| Compound | Space group | Case | Theory | Remark | Result |
|---|---|---|---|---|---|
| monoclinic In₂Al₃GaTe₅Se | Cm | - | PET-OMAD-S+D3(BJ) (machine-learned potential) | - | bulk modulus 29 GPa |
| tetragonal Mn₂FeAl₃ | P4/mmm | substitutional Ga impurity at the Al site (Ga_Al) (13-fold site), 1 in 12 | HSE06 | doubtful: it includes the strain energy of another functional's geometry | substitution energy 0.30 eV |
| (110)-oriented tetragonal Sc₃RhNi₂ surface | P4/mmm | 4.4 Å film | PBEsol | doubtful | density of states within about 0.2 eV of the Fermi level 0.714 states/eV per atom |
| Zn2Ge2P3As | C2 | - | LDA | - | hole mass (harmonic mean over directions) 0.173 m_e |